Simulation summary

Q: What does r2SCAN+rVV10 with HSE06 band edges give for a VRh3 (100) contact to Bi2GeO5 (100) (remark: this method failed a lab check: a barrier's change between two metals on one substrate)?
A: The n-type Schottky barrier height is 0.65 eV.

Q: What does r²SCAN give for the Mg-Mn-Ir compound Mg3MnIr2 [Fd-3m]?
A: The electric field gradient Vzz at Ir is -8.97 ×10²¹ V/m², the EFG asymmetry (Ir) is 0.21, the size of the Ir NMR quadrupolar coupling CQ is 177 MHz and the highest nuclear quadrupole resonance frequency of iridium is 89.2 MHz.

Q: What does r²SCAN give for platinum hafnium germanide (Pt2HfGe) [Cmcm]?
A: The electric field gradient Vzz at Pt is -8.35 ×10²¹ V/m², the EFG asymmetry (Pt) is 1, the electric field gradient Vzz at Hf is 9.54 ×10²¹ V/m², the size of the Hf NMR quadrupolar coupling CQ is 777 MHz and the highest nuclear quadrupole resonance frequency of hafnium is 163 MHz.

Task: estimate the r2SCAN with HSE06 band edges result for a Ca-on-Zn antisite in calcium zinc oxide (Ca2ZnO3) [Cmc21] (growth conditions most conducive to defect formation).
Answer: formation energy E_f of the defect with charge 0 for a Fermi level at the top of the valence band 0.49 eV